DFT results

Formula & Space group & Case & Functional & Average Al–O bond length (2 bonds of the defect Al, 80-site supercell, single k-point) [Å] & Defect bond length d_F-Al from a single-k-point calculation in the 80-site supercell [Å] \\
\hline
cubic Sc2O3 & Ia-3 & Al on Sc's site next to F on O's site, charge -1, C1 symmetry & PBEsol at r2SCAN's lattice & 1.913 & 1.974 \\